DFT results

Crystal, Symmetry, Method, Remark, Bulk modulus [GPa]
Al2GaB3N6, P31m, PET-MAD-S 1.6 (machine-learned potential), -, 266
PdGa4Al, I4/mcm, HISS, -, 95
Mg2CdSc6In3, C2/m, PET-MAD-S 1.6 (machine-learned potential), -, 59
Ba2Sr4N3H3, C2/m, DFT (PBEsol), -, 39
FeAsO4 (ferric arsenate), Pmn2_1, MACE-MPA-0 (machine-learned potential), not the ground state, 100
Ba4As, Pm-3m, DFT (PBEsol), -, 17
Ta2VSi2, P4/mbm, PET-OMat-S (machine-learned potential), -, 200
Zn2SnGeAs4, I-4, SOGGA11, -, 66
Mg5Ga4Al4, I4/m, DFT (PBEsol), -, 57
Y2Si3Ge3, C2/m, DFT (PBEsol), -, 89
Cd4ZrSc3Bi4, I-42m, MACE-MPA-0 (machine-learned potential), -, 44
Sr4AlGaTe8, Pm, PET-OMAD-S (machine-learned potential), -, 28
V8Al3Ga, Immm, PET-MAD-S 1.6 (machine-learned potential), -, 147
Zr5VRu4, P4/mmm, DFT (PBEsol), not the ground state; doubtful, 182
BaSrCuAsO, Pm, HSE06 hybrid DFT, -, 56
CsBrF, I4/mmm, r2SCAN meta-GGA, -, 20
Ru2Cu3Pt5Al4, Amm2, DFT (PBEsol), -, 193
ZrTa5Mo6, Immm, EAM (force field), -, 211
YAgHfS4, Imma, PET-OMat-S (machine-learned potential), -, 63
Fe2Co3Pt4, C2/m, DFT (PBEsol), -, 241
Al4Te5S, Cm, PET-OMat-S (machine-learned potential), -, 20
Mn2Ni4Zn3, C2/m, DFT (PBEsol), -, 165
Ni5Pd3B4, Cm, MACE-MPA-0 (machine-learned potential), -, 186
Mo2CSi, P-6m2, PET-MAD-S 1.6 (machine-learned potential), -, 253